DFT results

According to HSE06, a silicon-on-hafnium antisite next to substitutional titanium on the hafnium site in tetragonal HfSiO4 [I41/amd, no. 141] (charge +1, spin 1/2, about C1 symmetry, nucleus: O with 1 Si at 1.56 Å and 1 Hf at 2.01 Å, 2.63 Å from the atom with the most spin) has a smallest-magnitude principal value of the ¹⁷O hyperfine tensor of 3.19 MHz, a principal component of A(¹⁷O) with the second-largest magnitude of 3.36 MHz, a ¹⁷O principal hyperfine coupling constant (largest in magnitude) of -20.7 MHz and a core correction A1c to the ¹⁷O Fermi-contact hyperfine coupling of 6.51 MHz.
According to HSE06, substitutional vanadium on the hafnium site in monoclinic HfO2 [P21/c, no. 14] (charge -2, spin 3/2, about C1 symmetry, nucleus: O with 2 Hf at 1.98 to 2.06 Å and 1 V at 2.15 Å, 2.15 Å from the atom with the most spin) has a smallest-magnitude principal value of the ¹⁷O hyperfine tensor of 2.46 MHz, a principal component of A(¹⁷O) with the second-largest magnitude of 3.02 MHz, a ¹⁷O principal hyperfine coupling constant (largest in magnitude) of 3.31 MHz and a core correction A1c to the ¹⁷O Fermi-contact hyperfine coupling of -0.03 MHz.
At the HSE06 level, substitutional iridium on the aluminum site in α-Al2O3 [R-3c, no. 167] (charge +2, spin 1, about C1 symmetry, nucleus: O with 3 Al at 1.88 to 2.04 Å and 1 Ir at 1.95 Å, 1.95 Å from the atom with the most spin) shows a smallest-magnitude principal value of the ¹⁷O hyperfine tensor of 2.64 MHz, a principal component of A(¹⁷O) with the second-largest magnitude of 4.06 MHz, a ¹⁷O principal hyperfine coupling constant (largest in magnitude) of -18.9 MHz and a core correction A1c to the ¹⁷O Fermi-contact hyperfine coupling of 5.18 MHz.
At the HSE06 level, substitutional aluminum on the germanium site next to a hydrogen interstitial in quartz-type GeO2 (charge +1, spin 1/2, about C1 symmetry, nucleus: O with 1 Al at 1.70 Å and 1 Ge at 1.73 Å, 2.7 Å from the atom with the most spin) (remark: HSE06, which gave the structure, may spread the hole too far) shows a smallest-magnitude principal value of the ¹⁷O hyperfine tensor of 4.91 MHz, a principal component of A(¹⁷O) with the second-largest magnitude of 4.98 MHz, a ¹⁷O principal hyperfine coupling constant (largest in magnitude) of -56.5 MHz and a core correction A1c to the ¹⁷O Fermi-contact hyperfine coupling of 17.2 MHz.
According to HSE06, substitutional silver on the zinc site next to substitutional nitrogen on the oxygen site in wurtzite ZnO (charge 0, spin 1, about C1 symmetry, nucleus: O with 3 Zn at 1.95 to 1.96 Å and 1 Ag at 2.15 Å, 3.57 Å from the atom with the most spin) (remark: the ground state is unsure) has a smallest-magnitude principal value of the ¹⁷O hyperfine tensor of -1.14 MHz, a principal component of A(¹⁷O) with the second-largest magnitude of -5.07 MHz, a ¹⁷O principal hyperfine coupling constant (largest in magnitude) of -26.8 MHz and a core correction A1c to the ¹⁷O Fermi-contact hyperfine coupling of 8.29 MHz.
At the HSE06 level, Au on Zr's site in monoclinic ZrO2 [P21/c] (charge +2, spin 1/2, about C1 symmetry, nucleus: O with 1 Au at 2.01 Å and 2 Zr at 2.18 to 2.26 Å, 2.64 Å from the atom with the most spin) shows a smallest-magnitude principal value of the ¹⁷O hyperfine tensor of 0.24 MHz, a principal component of A(¹⁷O) with the second-largest magnitude of 0.88 MHz, a ¹⁷O principal hyperfine coupling constant (largest in magnitude) of -19.3 MHz and a core correction A1c to the ¹⁷O Fermi-contact hyperfine coupling of 5.58 MHz.
At the HSE06 level, substitutional germanium on the silicon site next to substitutional magnesium on the silicon site in α-quartz SiO2 [P3221, no. 154] (charge -1, spin 1/2, about C1 symmetry, nucleus: O with 1 Ge at 1.74 Å and 1 Mg at 1.97 Å, with the most spin) (remark: HSE06, which gave the structure, may spread the hole too far) shows a smallest-magnitude principal value of the ¹⁷O hyperfine tensor of 41.7 MHz, a principal component of A(¹⁷O) with the second-largest magnitude of 43.3 MHz, a ¹⁷O principal hyperfine coupling constant (largest in magnitude) of -215 MHz and a core correction A1c to the ¹⁷O Fermi-contact hyperfine coupling of 73.2 MHz.
At the HSE06 level, Li on Mg's site next to Ti on Mg's site in MgO [Fm-3m] (charge 0, spin 1/2, about Cs symmetry, nucleus: O with 1 Ti at 2.09 Å and 5 Mg at 2.12 to 2.13 Å, 2.09 Å from the atom with the most spin, mean of 2 alike) shows a smallest-magnitude principal value of the ¹⁷O hyperfine tensor of 4.61 MHz, a principal component of A(¹⁷O) with the second-largest magnitude of 5.10 MHz, a ¹⁷O principal hyperfine coupling constant (largest in magnitude) of -7.01 MHz and a core correction A1c to the ¹⁷O Fermi-contact hyperfine coupling of 1.88 MHz.